Calculated properties

Task: estimate the HSE06 on r2SCAN geometries result for an O atom (bonded to 2 Ga and 1 Zn at 1.83 to 1.99 Å) (the lower in coupling of 2 such) in low-density a-InGaZnO4 (ρ = 4.75 g/cm³) (melt-quench model no. 1, without defects) (remark: such values missed their lab check; a learned potential made the glass).
Answer: electric quadrupole coupling constant C_Q of the O-17 nucleus 4.93 MHz

Q: What does r2SCAN with semicore states give for an O atom (bonded to 4 Zn at 1.90 to 2.02 Å) in In-Ga-Zn oxide (amorphous, 5:1:6 metal atomic ratio) (melt-quench model no. 2, without defects) (remark: such values missed their lab check; a learned potential made the glass)?
A: The electric quadrupole coupling constant C_Q of the O-17 nucleus is -1.70 MHz.

Task: estimate the r²SCAN result for an O atom (bonded to 2 In and 1 Ga; 3.12 Å from the defect) at an O vacancy holding one H (charge -1; as H on metal; the missing O was bonded to 3 In; nearest metals In at 1.5 Å, In at 2.2 Å, Ga at 2.5 Å, In at 2.7 Å and In at 3.5 Å) in In-Ga-Zn oxide (amorphous, 3:1:2 metal atomic ratio) (remark: such values missed their lab check; a learned potential made the glass; it may ionize in a larger cell; metals trap two of the electrons, and in HSE06 such forms are almost never as stable as charge +1; includes a lasting rearrangement of the glass).
Answer: electric quadrupole coupling constant C_Q of the O-17 nucleus 5.93 MHz and EFG asymmetry parameter η 0.10

Q: What does r2SCAN with semicore states give for an O atom (bonded to 4 Zn at 1.94 to 2.22 Å) in amorphous In-Zn-O with In:Zn = 1:3 (melt-quench model no. 2, without defects) (remark: such values missed their lab check; a learned potential made the glass)?
A: The electric quadrupole coupling constant C_Q of the O-17 nucleus is 3.00 MHz.

Task: estimate the HSE06 on r2SCAN geometries result for an O atom (bonded to 2 In and 2 Zn at 1.97 to 2.31 Å) in In-Ga-Zn oxide (amorphous, 4:2:3 metal atomic ratio) (melt-quench model no. 4, without defects) (remark: such values missed their lab check; a learned potential made the glass).
Answer: electric quadrupole coupling constant C_Q of the O-17 nucleus 2.84 MHz

Q: What does HSE06 on r2SCAN geometries give for an O atom (bonded to 2 In and 2 Zn; 2.83 Å from the defect) at interstitial H (charge -1; as a hydroxyl; nearest metals Ga at 2.3 Å, Zn at 2.5 Å, In at 2.7 Å, In at 2.8 Å and Zn at 2.8 Å) in In-Ga-Zn oxide (amorphous, 2:1:1 metal atomic ratio) (remark: such values missed their lab check; a learned potential made the glass; it may ionize in a larger cell; metals trap two of the electrons, and in HSE06 such forms are almost never as stable as charge +1; includes a lasting rearrangement of the glass)?
A: The electric quadrupole coupling constant C_Q of the O-17 nucleus is -2.51 MHz.

Q: What does HSE06 on r2SCAN geometries give for an O atom (bonded to 1 Ga and 2 Zn; 3.21 Å from the defect) at interstitial H (charge +1; as a hydroxyl; nearest metals Zn at 2.4 Å, Zn at 2.5 Å, Zn at 2.5 Å, Zn at 2.6 Å and Ga at 2.8 Å) in In-Ga-Zn oxide (amorphous, 1:3:6 metal atomic ratio) (remark: such values missed their lab check; a learned potential made the glass)?
A: The electric quadrupole coupling constant C_Q of the O-17 nucleus is 5.19 MHz.

Q: What does HSE06 on r2SCAN geometries give for an O atom (bonded to 3 Ga; 3.02 Å from the defect) at an O vacancy (charge 0; the missing O was bonded to 2 Ga and 2 Zn; nearest metals Zn at 1.6 Å, Ga at 1.6 Å, Zn at 2.2 Å, Ga at 2.3 Å and Ga at 3.2 Å) in amorphous Ga-Zn-O with Ga:Zn = 5:1 (remark: such values missed their lab check; a learned potential made the glass)?
A: The electric quadrupole coupling constant C_Q of the O-17 nucleus is 6.18 MHz.

Task: estimate the r²SCAN result for an O atom (bonded to 2 Ga and 1 Zn at 1.81 to 2.05 Å) in amorphous Ga-Zn-O with Ga:Zn = 2:1 (melt-quench model no. 2, without defects) (remark: such values missed their lab check; a learned potential made the glass).
Answer: electric quadrupole coupling constant C_Q of the O-17 nucleus -5.07 MHz and EFG asymmetry parameter η 0.71

Q: What does HSE06 on r2SCAN geometries give for an O atom (bonded to 4 In; 3.62 Å from the defect) at interstitial H (charge +1; as a hydroxyl; nearest metals Ga at 2.3 Å, Ga at 2.3 Å, Ga at 2.5 Å, Ga at 2.9 Å and In at 3.2 Å) in amorphous In-Ga-O with In:Ga = 1:1 (remark: such values missed their lab check; a learned potential made the glass)?
A: The electric quadrupole coupling constant C_Q of the O-17 nucleus is 1.82 MHz.

Task: estimate the HSE06 on r2SCAN geometries result for an O atom (bonded to 2 In and 1 Zn; to 3 In and 1 Zn without the defect; 2.91 Å from the defect) at an O vacancy (charge +2; the missing O was bonded to 3 In and 2 Zn; nearest metals In at 2.5 Å, In at 2.5 Å, Zn at 2.5 Å, In at 2.6 Å and Zn at 2.7 Å) in amorphous In-Zn oxide (In:Zn = 1:5) (remark: such values missed their lab check; a learned potential made the glass; the sign means little, as η is near 1).
Answer: electric quadrupole coupling constant C_Q of the O-17 nucleus -5.08 MHz

Q: What does r²SCAN give for an O atom (bonded to 3 In and 1 Zn; 2.82 Å from the defect) at an O vacancy (charge +2; the missing O was bonded to 2 In and 2 Zn; nearest metals Zn at 2.1 Å, In at 2.3 Å, In at 2.5 Å, Zn at 3.0 Å and Zn at 3.1 Å) in amorphous In-Zn oxide (In:Zn = 1:1) (remark: such values missed their lab check; a learned potential made the glass)?
A: The electric quadrupole coupling constant C_Q of the O-17 nucleus is 2.45 MHz and the EFG asymmetry parameter η is 0.27.

Task: estimate the LAK on r2SCAN geometries result for an O atom (bonded to 1 In and 2 Ga; 3.94 Å from the defect) at interstitial H (charge +1; as a hydroxyl; nearest metals In at 2.5 Å, In at 2.8 Å, In at 2.9 Å, In at 3.1 Å and In at 3.1 Å) in In-Ga-Zn oxide (amorphous, 3:1:1 metal atomic ratio) (remark: such values missed their lab check; a learned potential made the glass).
Answer: electric quadrupole coupling constant C_Q of the O-17 nucleus 5.17 MHz

Task: estimate the r²SCAN result for an O atom (bonded to 3 In and 1 Ga; to 2 In and 1 Ga without the defect; 3.64 Å from the defect) at an O vacancy holding one H (charge -1; as H on metal; the missing O was bonded to 1 In, 2 Ga and 1 Zn; nearest metals Ga at 1.3 Å, In at 1.7 Å, Zn at 2.7 Å, Ga at 3.1 Å and Zn at 3.3 Å) in amorphous In-Ga-Zn oxide (In:Ga:Zn = 2:1:3) (remark: such values missed their lab check; a learned potential made the glass; metals trap two of the electrons, and in HSE06 such forms are almost never as stable as charge +1).
Answer: electric quadrupole coupling constant C_Q of the O-17 nucleus -2.52 MHz and EFG asymmetry parameter η 0.79

Q: What does LAK on r2SCAN geometries give for an O atom (bonded to 2 Ga and 2 Zn; 2.97 Å from the defect) at an O vacancy holding two H (charge 0; as two H on metals; the missing O was bonded to 1 In, 1 Ga and 2 Zn; nearest metals Zn at 1.7 Å, Ga at 1.9 Å, Zn at 2.3 Å, In at 2.4 Å and Zn at 3.5 Å) in amorphous In-Ga-Zn oxide (In:Ga:Zn = 1:3:2) (remark: such values missed their lab check; a learned potential made the glass)?
A: The electric quadrupole coupling constant C_Q of the O-17 nucleus is -2.51 MHz.

Task: estimate the r²SCAN result for an O atom (bonded to 2 In and 2 Zn at 1.95 to 2.19 Å) in amorphous In-Ga-Zn oxide (In:Ga:Zn = 3:2:1) (defect-free, quenched sample 1) (remark: such values missed their lab check; a learned potential made the glass).
Answer: electric quadrupole coupling constant C_Q of the O-17 nucleus 1.60 MHz and EFG asymmetry parameter η 0.84

Q: What does HSE06 on r2SCAN geometries give for an O atom (bonded to 1 Ga and 2 Zn; 3.81 Å from the defect) at an O vacancy (charge +2; the missing O was bonded to 4 Zn; nearest metals Zn at 2.1 Å, Zn at 2.4 Å, Zn at 2.5 Å, Zn at 2.9 Å and Ga at 3.0 Å) in amorphous Ga-Zn-O with Ga:Zn = 1:2 (remark: such values missed their lab check; a learned potential made the glass; includes a lasting rearrangement of the glass)?
A: The electric quadrupole coupling constant C_Q of the O-17 nucleus is 5.44 MHz.

Q: What does HSE06 on r2SCAN geometries give for an O atom (bonded to 2 In and 1 Ga; 3.83 Å from the defect) at interstitial H (charge -1; as H on metal; nearest metals Ga at 1.8 Å, In at 1.9 Å, In at 2.7 Å, Ga at 2.9 Å and Ga at 3.4 Å) in amorphous In-Ga-O with In:Ga = 1:2 (remark: such values missed their lab check; a learned potential made the glass; usually not the lowest form at this charge)?
A: The electric quadrupole coupling constant C_Q of the O-17 nucleus is 6.15 MHz.

Task: estimate the r2SCAN with semicore states result for an O atom (bonded to 1 In, 1 Ga and 2 Zn at 1.83 to 2.25 Å) in amorphous In-Ga-Zn oxide (In:Ga:Zn = 2:1:2) (defect-free, quenched sample 3) (remark: such values missed their lab check; a learned potential made the glass).
Answer: electric quadrupole coupling constant C_Q of the O-17 nucleus -2.52 MHz

Q: What does HSE06 on r2SCAN geometries give for an O atom (bonded to 1 In, 1 Ga and 2 Zn; 3.82 Å from the defect) at interstitial H (charge -1; as H on metal; nearest metals In at 1.8 Å, Zn at 1.9 Å, In at 2.7 Å, Zn at 2.8 Å and Zn at 3.6 Å) in In-Ga-Zn oxide (amorphous, 5:1:3 metal atomic ratio) (remark: such values missed their lab check; a learned potential made the glass; usually not the lowest form at this charge; the sign means little, as η is near 1)?
A: The electric quadrupole coupling constant C_Q of the O-17 nucleus is 2.54 MHz.

Q: What does LAK on r2SCAN geometries give for an O atom (bonded to 1 In, 2 Ga and 1 Zn; 3.35 Å from the defect) at an O vacancy (charge 0; the missing O was bonded to 1 In, 2 Ga and 1 Zn; nearest metals Ga at 1.6 Å, In at 1.7 Å, Ga at 2.1 Å, Zn at 2.5 Å and Zn at 3.6 Å) in In-Ga-Zn oxide (amorphous, 1:2:1 metal atomic ratio) (remark: such values missed their lab check; a learned potential made the glass; the sign means little, as η is near 1)?
A: The electric quadrupole coupling constant C_Q of the O-17 nucleus is -1.80 MHz.

Q: What does r²SCAN give for an O atom (bonded to 3 Ga; 2.62 Å from the defect) at interstitial H (charge +1; as a hydroxyl; nearest metals Ga at 2.5 Å, Ga at 2.6 Å, Ga at 2.9 Å, Ga at 3.0 Å and Ga at 3.3 Å) in Ga2O3 (amorphous) (remark: such values missed their lab check; a learned potential made the glass)?
A: The electric quadrupole coupling constant C_Q of the O-17 nucleus is 5.45 MHz and the EFG asymmetry parameter η is 0.17.

Q: What does LAK on r2SCAN geometries give for an O atom (bonded to 1 Ga and 2 Zn at 1.82 to 1.98 Å) in In-Ga-Zn oxide (amorphous, 1:1:4 metal atomic ratio) (melt-quench model no. 1, without defects) (remark: such values missed their lab check; a learned potential made the glass; the sign means little, as η is near 1)?
A: The electric quadrupole coupling constant C_Q of the O-17 nucleus is 4.44 MHz.